| compound | space group | system | theory | remark | result |
|---|---|---|---|---|---|
| (110) CoPtNi₃ surface | I4mm | 7.3 Å thick | TM | - | near-Fermi-level density of states (DOS, window half-width ≈ 0.2 eV) 1.260 states/eV per atom; spin polarization near the Fermi level -68.17 %; maximum site-projected spin moment 1.977 μ_B |
| Zr₃O₂ | - | (10-11) thin film, ca. 12 Å thick | OFR2 | - | computed VBM–CBM gap 0.0 eV |
| (100) Mg₄CuZn surface | I422 | 6.5 Å thick | r²SCAN | - | WF 3.4 eV |
| Nb₂Fe | I4/mcm | Mn_Fe defect, substitution level 1/8 | LDA | doubtful: it includes the strain energy of another functional's geometry | substitution energy E_sub 0.5 eV |
| HfSnS₂Se₂ | C2 | neutral Snᵢ defect, 24-site supercell | GGA-PBEsol | - | near-Fermi-level density of states (DOS, window half-width ≈ 0.4 eV) 0.208 states/eV per atom |
| (010) SnZnGe₂O₆ surface | C2/c | 10.2 Å thick | HSE | doubtful: it includes the strain energy of another functional's geometry | E_surf 0.7 J m-2 |
| BiSF | Pnma | sheet, 1 layer | HISS+SOC | - | computed VBM–CBM gap 2.5 eV |
| Mn₂CoO₆ | - | neutral Co_Mn defect in a sheet, 27-site supercell | HSE | not the ground state | IP 9.5 eV |